First-principles data

Ga2Te2Se (I41md) | WC | electron band mass: 0.38 m_0